Calculated properties

PBEsol on HSE06 geometries run on InGaZnO4 in P2/m, No. 10, O self-interstitial (O_i), Ga and Zn ordered in rows, charge +1, spin 1/2, about Cs symmetry, nucleus: In with 6 O at 2.14 to 2.26 Å, 5.71 Å from the atom with the most spin, mean of 2 alike (remark: the state is in doubt) finished: quadrupolar coupling constant CQ of ¹¹⁵In = 191 MHz, N↑ − N↓ in the atom's Voronoi cell = 0.001 electrons
HSE run on Cl-decorated O vacancy near the interface of amorphous HfO2 on amorphous In2O3, 1.0 Å into the a-HfO2 from interface 1 (remark: one site in one model) finished: integrated spin density in charge state +1 = 0.00 Bohr magnetons, d_min of the Cl atom (bond to In, q = +1) = 2.566 Å, intrinsic atomic orbital (IAO) partial charge of Cl in charge state +1 = -0.22 e
RPBE ΔSCF on r²SCAN+rVV10 geometries run on bare Mo(110), Cl atom (bonded to 3 Mo of the surface; one of 4 alike) of reacted SnCl4 (split into Sn (on Mo) and 4 × Cl (on Mo)), coverage 0.89 per nm² (remark: its lab check passed, but had no case like this; other products may be lower) finished: binding energy of the Cl 2p3/2 photoemission line (zero at the Fermi level, calibrated using one measured line) = 199.39 eV
r²SCAN+rVV10 run on a-Si3N4 with 4.3 NH2/nm² and 4.3 NH/nm², reaction C4H7O2* + H* → nPrCOOH at a full inhibitor layer of butanoic acid (bound by nPrCOOH + NH2* → C4H7O2* + NH3; 4.3 per nm²), slab cell with a surface area of 1.16 nm² (remark: this method missed its lab check on layers' densities and losses; a higher saddle may lie on the way; its edge-sharing tetrahedra may be unusually reactive; one patch of a glass that a learned potential made; the slab has a lower form) finished: reaction barrier = 2.77 eV
ωB97M-V//ωB97X-D3(BJ) run on gas-phase dissociative electron attachment e⁻ + ZnMe(CF3) → Zn(CF3)⁻ + CH3 (remark: not checked against measurements) finished: thermochemical threshold at 0 K = 1.40 eV
CCSD(T)//ωB97X-D3(BJ) run on reaction CF3CH=CHF(g) + e⁻ → CF3CCHF(g) + H⁺(g) + 2e⁻, parent molecule: (E)-1,3,3,3-tetrafluoropropene finished: thermochemical threshold at 0 K = 18.60 eV
ωB97X-D3(BJ) run on ligand-exchange pathway from HfCl4 + Al(CH3)3 to Hf(CH3)Cl3 + Al(CH3)2Cl in the gas phase finished: ΔSr(T = 298 K, P = 1 bar) = 20.8 J/(mol K), zero-point energy difference (products minus reactants) = -0.6 kJ/mol
r²SCAN on r²SCAN+rVV10 geometries run on hydroxylated monoclinic HfO2 (-111) facet with 2.3 terminal OH and 2.3 μ-OH groups per nm², N atom (bonded to 2 H and C, and to Hf of the surface; donating an H bond to O) of intact adsorbed BuNH2, at a coverage of 0.76/nm² finished: ground-state Bader charge of N = -1.28 e, Bader charge of N with the core hole (hole charge included) = -1.27 e, gain in QTAIM electron population of the adsorbate due to the core hole (exaggerates the charge transfer) = 0.18
r²SCAN+rVV10 run on Ru_2 cluster on α-cristobalite SiO2(101) (4.9 Si-H/nm²), most stable isomer identified, with any surface reaction (remark: this method missed its lab check; it reacts with the surface, and a lower structure may well be missing) finished: binding energy per atom relative to isolated adatoms (positive = bound) = 1.25 eV, ΔE per atom relative to bulk metal = 3.29 eV, cluster binding energy per atom with respect to atoms in vacuum (> 0 if bound) = 3.39 eV
GGA-PBEsol run on hydroxylated α-Al2O3(0001) (15.3 bridging OH/nm²), band of the O-H stretch of OH bonded to two Al (the lower in wavenumber of 2 such; 4 modes per cell) at the reacting site before the step O-H* + HfI4 → O-HfI3* + HI, A_cell = 1.4 nm² (remark: not checked against measurements) finished: IIR per cell (E ⊥ surface) = 28 km/mol
B2GP-PLYP-D3(BJ)//ωB97X-D3(BJ) run on gaseous TaCl4(NEtMe), name: tetrachloro(ethylmethylamido)tantalum (remark: not checked against measurements; the ion is at best metastable) finished: ionization energy (adiabatic) = 8.45 eV
r²SCAN + spin-orbit coupling + Boltzmann transport run on ScOs2 in P6_3/mmc, No. 194 (remark: the same calculation in r2SCAN missed its lab check; the mean free path is too short for Boltzmann transport to be reliable) finished: a-axis phonon-limited resistivity at 673 K = 319 μΩ·cm, ρc(673 K), phonon-limited = 125 μΩ·cm, phonon-limited electrical resistivity at 673 K, averaged over directions = 210 μΩ·cm
r²SCAN+rVV10 run on freestanding (111)-oriented ZrO2 thin film 5 cation layers thick, cut from the ferroelectric orthorhombic Pca2_1 phase, c as polar axis, positive polar surface functionalized with OH⁻ and negative one with H⁺, areal density 1 per 46 Å² each (remark: not checked against measurements) finished: deviation of the cation interplanar spacing d_1,2 from its bulk value (planes indexed from the surface with positive polarization charge) = 0.3 %, deviation of the cation interplanar spacing d_2,3 from its bulk value (planes indexed from the surface with positive polarization charge) = -0.3 %, deviation of the cation interplanar spacing d_3,4 from its bulk value (planes indexed from the surface with positive polarization charge) = 0.1 %, deviation of the cation interplanar spacing d_4,5 from its bulk value (planes indexed from the surface with positive polarization charge) = -0.4 %
RPBE ΔSCF on r²SCAN+rVV10 geometries run on Ru(0001) (clean surface), surface Ru atom (bonded to 9 Ru, and to C of the adsorbate; 0.1 Å above the adsorbate-free surface's top heavy atom) beside reacted Mo(C6H6)2 (split into C12H10Mo (on Ru) and 2 × H (on Ru)), at a coverage of 0.99/nm² (remark: its lab check passed, but had no case like this; other products may be lower) finished: binding energy of the Ru 3d5/2 photoemission line (zero at the Fermi level, calibrated using one measured line) = 279.67 eV, ΔBE(Ru 3d5/2) vs. the substrate peak = -0.32 eV
LAK + Landauer transport run on Σ5 (310)[001] symmetric tilt GB in CsCl-type NiAl with P on Al sites, 1.29 at/nm² of solute (remark: the same calculation in r2SCAN missed its lab check on pure metals' clean boundaries; may not be converged) finished: change in specific resistance relative to the clean grain boundary = 0.144 fΩ m², specific resistance = 0.739 fΩ m², mean electron reflection probability = 42.4 %, Landauer conductance per unit cross-sectional area = 0.5741 ×10¹⁵ S/m²
r²SCAN-D4//ωB97X-D3(BJ) run on gaseous RuMe⁺, quintet, cation of: methylruthenium (remark: a ground state's spin is unsure) finished: ΔE_elec(triplet − quintet) = 0.37 eV
r²SCAN with HSE06 band edges run on ferroelectric LiNbO3 in R3c, No. 161, Ge dopant on a Li site (GeLi) (remark: a further charge may be stable) finished: max. stable charge state q = 3 e, lowest stable charge state q = 1 e
r²SCAN+rVV10 run on wz-AlN:Ca,Ti with 8.33% Ca and 8.33% Ti as percentages of all cation sites, (0001) layer biaxially strained by +1%, one quasi-random Al40Ca4Ti4N48 structure, one polar domain finished: e33 (clamped-ion) = -0.44 C/m², relaxed-ion minus clamped-ion piezoelectric constant e33 = 2.36 C/m², clamped-ion C33 = 405 GPa
r²SCAN run on Zr2Au2In in P4/mbm, No. 127, r²SCAN geometry finished: average Fermi velocity = 4.56 ×10⁵ m/s
rev-vdW-DF2//r²SCAN+rVV10 run on amorphous Ta2O5 with 4.7 OH/nm², reaction O-H* + MoCl5 → O-MoCl4* + HCl at a full inhibitor layer of butanethiol (bound by BuSH + OH* → C4H9S* + H2O; 3.1 per nm²), slab cell with a surface area of 1.27 nm² (remark: not checked against measurements; one patch of a glass that a learned potential made; other bonds change too; the reference layer relaxed to a lower form; the slab has a lower form) finished: final-state energy with products adsorbed, relative to reactants at infinite separation = 0.07 eV, reaction energy from the separated reactants to the separated products = 0.20 eV
RPBE//r²SCAN+rVV10 run on rearranged form of bare C54-TiSi2(001), after adsorbing 11.5 Cl per nm², removal of one surface atom as TiCl3(g), 1.57 nm² cell (remark: not checked against measurements; a rebuilt layer, which a real surface needn't reach; an upper bound) finished: removal energy at the easiest site found, with any ligands taken from the surface = 1.05 eV
rev-vdW-DF2 run on Pt_2 cluster on the clean MgO(100) surface, unreacted with the surface (remark: the same calculation in r2SCAN+rVV10 missed its lab check) finished: energy of the heaped or upright form less the flat-lying form = -0.19 eV
r²SCAN run on rutile TiO2 in P42/mnm, interstitial Mn finished: manganese Bader net charge at a total defect charge of +7 = 2.12 e, manganese Bader net charge at a total defect charge of +6 = 2.08 e, manganese Bader net charge at a total defect charge of +4 = 1.95 e, manganese Bader net charge at a total defect charge of +2 = 1.63 e, manganese Bader net charge at a total defect charge of +1 = 1.29 e
binary-encounter-Bethe (BEB) theory on Hartree-Fock orbitals with an ωB97M-V threshold run on gaseous ZrCl(NH2), name: amidochlorozirconium (remark: not checked against measurements; Hartree-Fock's electronic state may differ from DFT's; a ground state's spin is unsure) finished: maximum total electron ionization cross section σ_max = 11.0 Å², electron energy at the ionization cross section maximum = 66 eV